DFT results

ZrSnSe3Te in No. 156; rVV10; density of states within about 0.2 eV of the Fermi level: 0.289 states/eV per atom; shear modulus (Hill average): 12.71 GPa; Young's modulus (Hill average): 33.58 GPa; elastic constant C11: 77.92 GPa; elastic constant C12: 28.61 GPa; elastic constant C13: 13.88 GPa
MgZn4SeTe4 in R3m; DFT-PBEsol; lowest optical phonon at the zone centre (negative if imaginary): 25.74 cm⁻¹